Computed values

| Crystal | Method | Result |
|---|---|---|
| oxygen on a monolayer of Ni on Co on Ru(0001) at -4% strain | BEEF-vdW (Quantum ESPRESSO) | adsorption energy of oxygen at a coverage of 1/4 ML -2.11 eV; differential adsorption energy of oxygen on going from 1/4 to 1/2 monolayer -1.47 eV; oxygen adsorption energy for the coverage step from 1/2 to 1 ML -0.114 eV; adsorbate-induced work function change at 1/4 ML 0.85 eV; ν(O–surface) at 1/4 ML coverage 425 cm⁻¹ |
| amorphous Ti$_{0.33}$Si$_{0.67}$ contact on Si (sample 1) with Se in place of the Si atom at site 12 in the film (adjacent to 4 Ti and 4 Si) | PET-MAD (a learned potential, unrelaxed) | segregation energy with respect to a bulk site -1.01 eV |